Simulation summary

When Cd5Hg2S6Se in R3m is calculated with PET-OMat-S+D3(BJ) (machine-learned potential), the atomic volume is 25.9 Å³ per atom.

When MnRu5Ga4 in No. 123 (keeping the MnCo5Ga4 lattice) is calculated with r2SCAN meta-GGA, the total magnetic moment per atom is 0.20 Bohr magnetons per atom.

When BaPt3Cu2 in No. 191 (uniaxial [0001] strain of -1.2%) is calculated with PET-OMAD-S (machine-learned potential), the ΔE vs. the undeformed cell is 1.304 meV per atom and the longitudinal stress in uniaxial tension (+) or compression (−) is -1.995 GPa.

When RbSeO2F in No. 11 (+1.6% isotropic strain within the (001) plane) is calculated with TASK (remark: doubtful), the direction-averaged hole mass mh (harmonic mean) is 4.577 m_0.

When TiPd3 in No. 59 is calculated with WC, the electronic DOS in a window of about ±0.2 eV centered on the Fermi energy is 0.495 states/eV per atom.

We ran DFT-LDA on KCoF3 in P4/mmm (+1.5% uniaxial strain along [001], other dimensions held) and found that its total magnetic moment per atom is 0.00 Bohr magnetons per atom.

When RbHSe in No. 11 is calculated with WC, the calculated direct gap Eg,dir is 2.558 eV.

When CaGe4O9 in C2 (-0.5% biaxial strain in the (010) plane) is calculated with GGA-PBEsol, the electron band mass is 0.35 m_0.

When Ni6AgAuZn4 in No. 139 is calculated with HSE06 hybrid DFT, the calculated VBM–CBM gap is 0.00 eV.

When AgInSeTe in No. 160 (-1.2% isotropic strain within the (0001) plane) is calculated with MACE-MPA-0 (machine-learned potential), the atomic volume is 31.9 Å³ per atom.

When Cs2CdSnTeSe3 in No. 4 is calculated with r2SCAN meta-GGA, the atomic volume is 35.8 Å³ per atom.

When Cs2SrSnGeS4 in No. 8 is calculated with mBJ, the direction-averaged hole mass mh (harmonic mean) is 0.775 m_0.

When Mn2CrSe4 in No. 111 is calculated with PBEsol+DMFT, the largest local d moment surviving at long times in the paramagnet is 3.780 μ_B and the largest instantaneous d-electron local moment is 3.918 μ_B.

We ran r²SCAN+D3(BJ) on BaSiP2O8 in No. 12 and found that its calculated direct gap Eg,dir is 6.314 eV.

We ran HSE06+D3 on SeO2Cl2 in No. 43 (at p = 2 GPa) and found that its calculated VBM–CBM gap is 4.19 eV.

When LuAgMo2O8 in P-3m1 (at 15 GPa) is calculated with HSE06 hybrid DFT, the a-axis length is 5.770 angstrom, the unit cell dimension c is 5.816 angstrom, the ρ_calc is 5.969 g/cm^3, the avg. NN distance rNN is 1.813 angstrom, the minimum first-shell coordination distance d_min of Ag is 2.342 angstrom and the longest Ag–neighbour distance in the first coordination sphere is 2.342 angstrom.

When NiNa2CuO4 in No. 10 is calculated with PET-OMat-S (machine-learned potential), the lowest zone-centre optic mode frequency (negative when imaginary) is 136.0 cm-1.

We ran EV93 on ZnMg5Se4Te2 in No. 156 and found that its average ε∞ is 4.941 and its directionally averaged long-wavelength refractive index is 2.223.

We ran HISS on C12H4I4Te2S4 in No. 2 and found that its calculated direct gap Eg,dir is 1.696 eV.

We ran GGA-PBEsol on Hf3Pd2Pb3 in No. 189 and found that its E_form is -0.30 eV atom⁻¹.

When ordered Mg0.5Hg0.5S0.75Se0.25 in No. 160 is calculated with r2SCAN meta-GGA, the E_form is -0.88 eV atom⁻¹.

When C7H10N2O2 in No. 2 (at p = 4 GPa) is calculated with rVV10 (remark: doubtful: the cell isn't fully relaxed), the lowest zone-centre optic mode frequency (negative when imaginary) is 92.05 cm-1.

When NiRu2Cu5 in No. 47 is calculated with r2SCAN meta-GGA, the ρ_calc is 9.950 g/cm^3, the avg. NN distance rNN is 2.462 angstrom, the a-axis length is 2.462 angstrom, the length of lattice vector b is 5.181 angstrom, the unit cell dimension c is 7.570 angstrom and the Ru-site bond length averaged over the 12 nearest neighbours is 2.577 angstrom.

When ordered ZnS0.25Se0.5Te0.25 in No. 25 (at p = 1 GPa) is calculated with Stillinger-Weber (force field), the atomic volume is 23.3 Å³ per atom.

We ran rVV10 on C8H20Cl4Se2Sn in No. 14 and found that its direction-averaged hole mass mh (harmonic mean) is 2.767 m_0.

When MnPtCo2 in No. 123 is calculated with SevenNet-l3i5 (machine-learned potential), the C44 is 115.2 GPa, the VRH Poisson's ratio is 0.253, the longitudinal wave velocity of the polycrystalline aggregate is 4.625 km/s, the transverse wave speed cT in a polycrystalline solid is 2.659 km/s and the Debye temperature derived from elastic moduli is 377.6 K.

We ran GGA-PBEsol on Chevrel-phase Mo3Te4 (uniaxial [0001] strain of -1%) and found that its ΔE vs. the undeformed cell is 0.245 meV per atom and its longitudinal stress in uniaxial tension (+) or compression (−) is -0.307 GPa.

We ran rMS-RPBEl on Pd2CuIn in P4/mmm and found that its atomic volume is 15.2 Å³ per atom.

When Fe5MnSi2 in No. 115 is calculated with GGA-PBEsol, the total magnetic moment per atom is 0.88 Bohr magnetons per atom.

We ran HSE06 hybrid DFT on Au2GeSe3 in No. 9 (remark: doubtful: it includes the strain energy of another functional's geometry) and found that its E_form is -0.15 eV atom⁻¹.

When MoNi3 in No. 59 (under biaxial strain of +2.4% in the (010) plane, other dimensions fixed) is calculated with EAM (force field) (remark: doubtful: it relaxed to a cell whose proportions differ from the given one's by over 8%), the ΔE vs. the undeformed cell is 13.29 meV per atom and the average in-plane stress (σxx + σyy)/2 (tensile > 0) is 7.122 GPa.

We ran HSE06 hybrid DFT on Cs2PdHg2Cl8 in No. 12 (keeping the Rb2PdHg2Cl8 lattice) and found that its avg. NN distance rNN is 2.485 angstrom and its Cs-site bond length averaged over the 10 nearest neighbours is 3.583 angstrom.